Simulation summary

Q: What does HSE06 give for cesium protactinium fluoride (Cs2PaF7) (space group C2/c)?
A: The calculated Eg (direct) is 6.28 eV.